Simulation summary

1. Na2Li2IrO4 (space group C2/m), (001) surface, 6.0 Å film: r2SCAN meta-GGA net moment 0.11 μB/atom
2. MnNiGe (space group Pnma): GGA-PBEsol net moment 0.96 μB/atom
3. Cr2TeO6 (space group P42/mnm), (001) surface, 18.3 Å film: HSE03 (remark: doubtful: the cell's symmetry or starting geometry may have kept it from a lower structure) net moment 0.56 μB/atom
4. MoCo2Pt, (100) surface slab, around 7 angstroms thick, outermost cobalt swapped out for nickel: r2SCAN meta-GGA net moment 0.31 μB/atom